DD-PBE0 on HSE06 geometries predicts that Li on Ga's site next to Ti on Ga's site in β-Ga2O3 (C2/m) (charge +2, spin 3/2, on the Ga site with 4 O at a mean 1.84 Å and the Ga site with 6 O at a mean 2.00 Å, about Cs symmetry, nucleus: Li with 4 O at 1.84 to 1.93 Å, part of the defect, 1.93 Å from the atom with the most spin) (remark: the ground state is unsure) has an isotropic hyperfine constant a(⁷Li) of -3.57 MHz, a ⁷Li dipolar hyperfine coupling T (A∥ = a_iso + 2T) of -0.74 MHz, a ⁷Li quadrupolar coupling constant CQ of 0.08 MHz and a N↑ − N↓ in the atom's Voronoi cell of -0.007 electrons.